Calculated properties

When MoNi2Si3 (R3m) is calculated with PET-OMat-S (machine-learned potential) (remark: without LO-TO splitting), the highest optical phonon frequency at Γ is 379 1/cm.
When Fe2Co3Ge (P-3m1) is calculated with GGA-PBEsol (remark: without LO-TO splitting), the highest optical phonon frequency at Γ is 267 1/cm.
We ran PET-OMat-S (machine-learned potential) on ScAuAg (P4/nmm) (remark: without LO-TO splitting) and found that its highest optical phonon frequency at Γ is 223 1/cm.
We ran EAM (force field) on TiTa2Mo (Immm) (remark: without LO-TO splitting) and found that its highest optical phonon frequency at Γ is 258 1/cm.
We ran GGA-PBEsol on TiTaWAl (P4mm) (remark: without LO-TO splitting) and found that its highest optical phonon frequency at Γ is 312 1/cm.
When AuCu2InSn4 (P-3m1) is calculated with PET-OMAD-S (machine-learned potential) (remark: without LO-TO splitting), the highest optical phonon frequency at Γ is 184 1/cm.
When Ba2Sn3O8 (C2/m) is calculated with rigid-ion Morse (force field) (remark: without LO-TO splitting), the highest optical phonon frequency at Γ is 739 1/cm.
When KMgSbCl6 (P312) is calculated with PET-OMAD-S+D3(BJ) (machine-learned potential) (remark: without LO-TO splitting), the highest optical phonon frequency at Γ is 299 1/cm.
We ran GGA-PBEsol on TaRh4Al5 (P4/mmm) (remark: without LO-TO splitting) and found that its highest optical phonon frequency at Γ is 406 1/cm.
When MnPd2O6 (P-31m) is calculated with rVV10 (remark: without LO-TO splitting), the highest optical phonon frequency at Γ is 549 1/cm.
When Nb4SnC2P (P-6m2) is calculated with GGA-PBEsol (remark: without LO-TO splitting), the highest optical phonon frequency at Γ is 637 1/cm.
When LaRuCoB2 (I-4m2) is calculated with GGA-PBEsol (remark: without LO-TO splitting), the highest optical phonon frequency at Γ is 654 1/cm.
We ran PET-MAD-S 1.6 (machine-learned potential) on PtPdTe2Se2 (P2_1/c) (remark: without LO-TO splitting) and found that its highest optical phonon frequency at Γ is 205 1/cm.
When CaMg2Cu2 (Cmc2_1) is calculated with PET-OMAD-S (machine-learned potential) (remark: without LO-TO splitting), the highest optical phonon frequency at Γ is 283 1/cm.
We ran GGA-PBEsol on In3Ga4Ge2 (P-62m) (remark: without LO-TO splitting) and found that its highest optical phonon frequency at Γ is 157 1/cm.
We ran SevenNet-l3i5 (machine-learned potential) on PtCuGa4 (P4/mmm) (remark: without LO-TO splitting) and found that its highest optical phonon frequency at Γ is 166 1/cm.
We ran PET-OMAD-S (machine-learned potential) on Nb3CN2 (P-62m) (remark: without LO-TO splitting) and found that its highest optical phonon frequency at Γ is 606 1/cm.
When TaMo5 (P-3m1) is calculated with GGA-PBEsol (remark: without LO-TO splitting), the highest optical phonon frequency at Γ is 242 1/cm.
When Hf2GaN (R3m) is calculated with PET-MAD-S 1.6 (machine-learned potential) (remark: without LO-TO splitting), the highest optical phonon frequency at Γ is 525 1/cm.
When HfSnS3Se (Imm2) is calculated with PET-OMAD-S (machine-learned potential) (remark: without LO-TO splitting), the highest optical phonon frequency at Γ is 319 1/cm.
When Fe4Al3Si (P4/mmm) is calculated with PET-OMat-S (machine-learned potential) (remark: without LO-TO splitting), the highest optical phonon frequency at Γ is 364 1/cm.
When VTeSe4 (P-1) is calculated with rVV10 (remark: without LO-TO splitting), the highest optical phonon frequency at Γ is 317 1/cm.
We ran MACE-MPA-0 (machine-learned potential) on Ti2NbIn (P4/mmm) (remark: without LO-TO splitting) and found that its highest optical phonon frequency at Γ is 227 1/cm.
When Hf3Zr2C5 (I4/mmm) is calculated with GGA-PBEsol (remark: without LO-TO splitting), the highest optical phonon frequency at Γ is 604 1/cm.
We ran PET-MAD-S 1.6 (machine-learned potential) on LaTiSb2 (P4/nmm) (remark: without LO-TO splitting) and found that its highest optical phonon frequency at Γ is 216 1/cm.
When TaNbSi (Fmmm) is calculated with PET-MAD-S 1.6 (machine-learned potential) (remark: without LO-TO splitting), the highest optical phonon frequency at Γ is 391 1/cm.
When TiNbGe (I4/mmm) is calculated with PET-OMAD-S (machine-learned potential) (remark: without LO-TO splitting), the highest optical phonon frequency at Γ is 289 1/cm.
We ran GGA-PBEsol on La2Pd6B (P-3m1) (remark: without LO-TO splitting) and found that its highest optical phonon frequency at Γ is 525 1/cm.
When TiVO4 (P2_1/m) is calculated with GGA-PBEsol (remark: without LO-TO splitting), the highest optical phonon frequency at Γ is 925 1/cm.
We ran r²SCAN on SrTe3 (P-421m) (remark: without LO-TO splitting) and found that its highest optical phonon frequency at Γ is 167 1/cm.
We ran PET-OMat-S (machine-learned potential) on CoNiCu3Al5 (P4mm) (remark: without LO-TO splitting) and found that its highest optical phonon frequency at Γ is 360 1/cm.
When PbTe3 (P4/nmm) is calculated with GGA-PBEsol (remark: without LO-TO splitting), the highest optical phonon frequency at Γ is 136 1/cm.